When ThRu3Si2 (P6/mmm) is calculated with DFT (r2SCAN), the states at the Fermi level is 0.52 per eV per atom.